Computed values

According to HSE06 on r2SCAN geometries, an O atom (bonded to 1 In and 3 Zn; 3.34 Å from the defect) at an O vacancy holding one H (charge +1; as H on metal; the missing O was bonded to 2 Ga and 1 Zn; nearest metals Ga at 1.8 Å, Ga at 2.0 Å, Zn at 2.7 Å, Zn at 2.9 Å and Zn at 3.2 Å) in amorphous InGaZnO4 (cooled at 3 K/ps) (remark: such values missed their lab check; a learned potential made the glass) has an electric quadrupole coupling constant C_Q of the O-17 nucleus of 0.89 MHz.